TASK predicts that V_O–N complex near the a-Al2O3/a-InGaZnO4 interface (0.6 Å deep in a-Al2O3, measured from interface 1) (remark: one site in one model; shallow levels aren't counted; includes a wider rearrangement of the stack) has an energetically favored charge state with the Fermi level at the top of the valence band of amorphous InGaZnO4 of 3 e and a stable charge state at the CBM of amorphous InGaZnO4 of -1 e.
HISS gives Fe on Ga's site near the interface of amorphous SiO2 on amorphous InGaZnO4 (model 2) (4.1 Å into the amorphous InGaZnO4 from interface 1) (remark: one site in one model; shallow levels aren't counted) an energetically favored charge state with the Fermi level at the top of the valence band of amorphous InGaZnO4 of 1 e and a stable charge state at the CBM of amorphous InGaZnO4 of 0.00 e.